Calculated properties

r2SCAN predicts that Rh7Ag in Fm-3m (+2.4% biaxial strain in the (001) plane, other dimensions held) has an average nearest-neighbor distance of 2.745 Å, a min. Rh–1NN distance of 2.745 Å and a maximum first-shell Rh–neighbour separation r_max of 2.777 Å.
HSE06 predicts that SrPdH6 in R-3m (on the lattice of SrNiH6) has an average nearest-neighbor distance of 1.731 Å and an avg. NN distance at the Pd site (6 neighbors) of 1.608 Å.
r2SCAN predicts that Hg4ZnSe2Te3 in R3m (+3% shear strain between [0001] and [1-100]) has an average nearest-neighbor distance of 2.715 Å, a min. Hg–1NN distance of 2.660 Å and a maximum first-shell Hg–neighbour separation r_max of 2.814 Å.
HSE06 gives Sr2CaB2Se6 in C2/m (on the lattice of Ba2CaB2Se6) an average nearest-neighbor distance of 2.276 Å and an avg. NN distance at the Sr site (9 neighbors) of 3.482 Å.
HSE06 gives CsTiSe2 in C2/c (-3% biaxial strain in the (100) plane, other dimensions held) an average nearest-neighbor distance of 2.762 Å, a min. Cs–1NN distance of 3.724 Å and a maximum first-shell Cs–neighbour separation r_max of 3.914 Å.
PBEsol predicts that MgRh4CoGa2 in P4/mmm (+1.2% shear strain between [001] and [110]) has an average nearest-neighbor distance of 2.568 Å, a min. Rh–1NN distance of 2.553 Å and a maximum first-shell Rh–neighbour separation r_max of 3.107 Å.
r2SCAN predicts that antipolar orthorhombic zirconium dioxide (+3% shear strain between [010] and [001]) has an average nearest-neighbor distance of 2.083 Å, a min. Zr–1NN distance of 2.041 Å and a maximum first-shell Zr–neighbour separation r_max of 2.252 Å.
r2SCAN predicts that LaAgIn5 in P4/mmm (-2.25% biaxial strain in the (001) plane, other dimensions held) has an average nearest-neighbor distance of 2.966 Å, a min. Ag–1NN distance of 2.838 Å and a maximum first-shell Ag–neighbour separation r_max of 2.838 Å.
r2SCAN gives MgYNO in Pca21 (on the lattice of MgLaNO) an average nearest-neighbor distance of 2.136 Å and an avg. NN distance at the Y site (5 neighbors) of 2.473 Å.
r2SCAN predicts that La2YSbAs in Pmc21 (on the lattice of La2YSbP) has an average nearest-neighbor distance of 3.077 Å and an avg. NN distance at the As site (9 neighbors) of 3.208 Å.
HSE06 gives RbPbBi in P63mc (+3% biaxial strain in the (11-20) plane, other dimensions held) an average nearest-neighbor distance of 3.326 Å, a min. Bi–1NN distance of 3.103 Å and a maximum first-shell Bi–neighbour separation r_max of 3.134 Å.
rev-vdW-DF2 gives Ca2TeSeS2 in Pm (on the lattice of Ba2TeSeS2) an average nearest-neighbor distance of 2.512 Å and an avg. NN distance at the Ca site (9 neighbors) of 3.276 Å.
r2SCAN predicts that Al4N2PAs in Cm (on the lattice of Ga4N2PAs) has an average nearest-neighbor distance of 2.060 Å and an average Al-site bond length (first coordination sphere) of 2.104 Å.
HSE06 predicts that K2SnBr6 (potassium hexabromostannate) in I4/m (on the lattice of K2GeBr6) has an average nearest-neighbor distance of 2.787 Å and an avg. NN distance at the Sn site (6 neighbors) of 2.606 Å.
PBEsol predicts that delafossite CuInO2 in R-3m (-1.5% uniaxial strain along [1-100], other dimensions held) has an average nearest-neighbor distance of 1.907 Å, a min. O–1NN distance of 1.820 Å and a maximum first-shell O–neighbour separation r_max of 1.820 Å.
r2SCAN gives L12 Au3Cu (+2% biaxial strain in the (111) plane, other dimensions held) an average nearest-neighbor distance of 2.857 Å, a min. Cu–1NN distance of 2.857 Å and a maximum first-shell Cu–neighbour separation r_max of 2.895 Å.